Computed values

MoRu2Zn [Fm-3m] | HSE | computed energy band gap: 0.00 eV
Mo3O3N [P63/m] | GGA-PBEsol | crystallographic density Dx: 6.99 g/cm3 | energy relative to the most stable decomposition products: 132 meV/atom | DOS at the Fermi level: 0.48 per eV per atom
Ba4AgHgGeAs (312) surface [P4/mmm] | r²SCAN+rVV10 | surface energy: 0.66 J m⁻²
Sc3Ge2Se3 [I4/mmm] | GGA-PBEsol | crystallographic density Dx: 5.38 g/cm3 | energy relative to the most stable decomposition products: 18 meV/atom | DOS at the Fermi level: 0.32 per eV per atom
Bi3ScO7 [C2221] | r²SCAN | computed energy band gap: 0.00 eV
rhombohedral Bi2Te3 [R-3m] | r²SCAN+rVV10 | total magnetic moment per atom: 0.00 Bohr magnetons per atom
Sc3MgAl7Ge [Pmmm] | r²SCAN | computed energy band gap: 0.00 eV
LiSr2Ge3 (111) surface [Fddd] | r²SCAN+rVV10 | vacuum work function: 3.00 eV